Calculated properties

When CoAg2Cu [Ama2] (+1% uniaxial strain along [010]) is calculated with DFT (PBEsol), the longest center-to-vertex distance in the Cu coordination polyhedron is 3.031 Å and the average transverse strain is -0.353 %.
When NbFe6Si6 [P6/mmm] is calculated with SevenNet-0 (machine-learned potential), the mean atomic volume is 11.8 A^3/atom.
When GeSi2 [C2/m] (+1.5% biaxial strain in the (001) plane) is calculated with PW91, the mean atomic volume is 22.3 A^3/atom.
When As3N5 [Imm2] (-1.2% biaxial strain in the (100) plane) is calculated with DFT (r2SCAN), the electron effective mass is 0.26 m_e.
We ran PET-OMAD-S (machine-learned potential) on CsCl-type RuTa (remark: without LO-TO splitting) and found that its highest-frequency Γ mode without LO–TO splitting is 166 cm-1.
When Cd3PAs [Cmme] is calculated with PET-OMat-S (machine-learned potential), the mean atomic volume is 25.9 A^3/atom.
When InAl5PAs5 [Cm] is calculated with DFT (r2SCAN), the a-axis length is 17.59 Å, the lattice parameter b is 4.035 Å, the lattice constant c is 8.081 Å, the density ρ is 3.898 g cm⁻³, the average nearest-neighbor distance is 2.450 Å and the β (conventional cell) is 103.3 degrees.
When Pt5Pd2NiSi8 [Pm] is calculated with DFT (PBEsol), the DOS within ~0.4 eV of E_F is 0.280 states/eV per atom.